Formula  Symmetry  Method  Remark  Calculated band-gap energy [eV]
SnHgAg$_2$TeSe$_3$  P1, No. 1  r²SCANh  -  0.57
zinc-blende BePo  F-43m  DD-RSH-CAM with spin-orbit coupling  -  1.57
orthorhombic perovskite GaPrO$_3$  -  HSE06  4f levels left out  5.60
MoCa$_2$O$_4$  Pbam, No. 55  HSE06  -  1.87
RbNbO3  P4mm  HSE06  -  3.06
HgCu$_2$GeSe$_2$S$_2$  C2, No. 5  HSE06  -  0.76
Pd$_2$SeS  P$\bar{4}$, No. 81  r²SCAN+rVV10  -  0.00
HgAg$_2$SI$_2$  Cmc2$_1$, No. 36  HSE06  -  2.27
TaTiN$_2$  P4/mmm, No. 123  r²SCAN  -  0.00
In$_2$S$_5$  C2/m, No. 12  r²SCAN+rVV10  -  1.26
Ag3AsS4  Pmn21  HSE06  -  1.71
Ga$_7$InAs$_8$  F$\bar{4}$3m, No. 216  HSE06  -  1.06
InAlB$_2$O$_6$  R$\bar{3}$, No. 148  HSEsol  -  6.20
Ga$_2$Ge$_4$O$_{12}$  P$\bar{1}$, No. 2  DD-RSH-CAM with spin-orbit coupling  -  6.75
BeZnTe$_2$  P$\bar{4}$m2, No. 115  HSEsol  -  2.39
Sc$_2$BaSi$_3$O$_{10}$  P2$_1$/m, No. 11  r²SCAN  -  5.42